DFT results

## CdZnO2 [P3m1], neutral Cd vacancy (site 2 of 3), 36-atom cell
DFT-PBEsol results
remark: doubtful: the moment doesn't fit the electron count, so bands are partly filled on this k-mesh
net spin moment of the cell: 1.747 μB
largest spin moment on one atom: 0.324 μB

## 6R-CaSi2 [R-3m], (11-20)-oriented surface, 7.8 Å thick film
DFT-PBE results
surface energy: 0.89 J/m²

## rhombohedral intermetallic Zr2PtNiSn2 [R3m]
MACE-MPA-0 (machine-learned potential) results
bulk modulus: 134 GPa

## monoclinic ordered Ge0.5Si0.5O2 [P2_1/c], (010)-oriented surface, 6.5 Å thick film
DFT-PBEsol results
mean distance to the nearest neighbour: 1.762 Å
distance between the film's outermost nuclei: 6.199 Å
shortest distance between two atoms: 1.706 Å

## anticotunnite Rb2S, neutral vacancy on the sulfur sublattice, S-rich environment, 24 atoms per supercell
DFT (LDA) results
remark: doubtful: it includes the strain energy of another functional's geometry
formation energy: 3.96 eV

## marcasite-type OsP2, (010)-oriented surface, 17.7 Å thick film
DFT-r2SCAN results
calculated band gap: 0.79 eV
lab value: bulk OsP2 (Pnnm): optical gap 1.2 eV (ceramic, 298 K, approximate, sintered sample, diffuse reflectance)

## tetragonal intermetallic TaRuCoAl [P4mm]
MACE-MPA-0 (machine-learned potential) results
remark: without LO-TO splitting
highest zone-center phonon frequency: 338 cm⁻¹

## monoclinic Pd3PtGe2Si2 [Pm]
DFT-PBEsol results
mean distance from Pt to its 10 nearest neighbours: 2.690 Å
mean distance from Pd to its 10 nearest neighbours: 2.690 Å

## palladium phosphide Pd3P, slab cut parallel to the (010) plane, approximately 7 Å thick
DFT-PBEsol results
calculated band gap: 0.00 eV

## trigonal Al2NP [P3m1], (11-20)-oriented surface, 10.5 Å thick film
DFT-PBE results
electron affinity: 4.04 eV

## orthorhombic manganese arsenide MnAs [Pnma]
DFT-PBE results
density of states within about 0.2 eV of the Fermi level: 0.555 states/eV per atom
spin polarisation near the Fermi level: -40.64 %
largest spin moment on one atom: 1.737 μB
lab value: MnAs (NiAs type, P63/mmc): ordered moment 3.5 μB (powder, for Mn, 130 K, magnetic form factor extrapolated to zero scattering vector, neutron diffraction)

## orthorhombic titanium tantalum vanadium silicide Ti2TaVSi4 [Pmm2], lead incorporated on the vanadium sublattice, 1/4 substitution
DFT-PBE results
substitution energy: 2.88 eV